Computed values

We ran Boltzmann equation in r²SCAN on Ba2La2Nd2Mg3HfTa2O18 (space group P21/c) and found that its share of the lattice thermal conductivity that is tunnelling between modes at 600 K by the Boltzmann equation in r2SCAN is 56.34 %, its ratio of the best direction's lattice thermal conductivity to the worst's at 600 K by the Boltzmann equation in r2SCAN is 1.13, its lattice thermal conductivity in its worst direction at 600 K by the Boltzmann equation in r2SCAN is 1.29 W/(m K), its mean width of the phonons, as a share of their frequency, at 600 K by the Boltzmann equation in r2SCAN is 7.76 % and its mean lattice thermal conductivity in r2SCAN at 600 K is 1.37 W/(m K). When AcTaO4 (space group Cmc21) is calculated with Boltzmann equation in r²SCAN, the share of the lattice thermal conductivity that is tunnelling between modes at 600 K by the Boltzmann equation in r2SCAN is 36.00 %, the ratio of the best direction's lattice thermal conductivity to the worst's at 600 K by the Boltzmann equation in r2SCAN is 2.67, the lattice thermal conductivity in its worst direction at 600 K by the Boltzmann equation in r2SCAN is 1.12 W/(m K), the mean width of the phonons, as a share of their frequency, at 600 K by the Boltzmann equation in r2SCAN is 7.80 % and the mean lattice thermal conductivity in r2SCAN at 600 K is 1.89 W/(m K).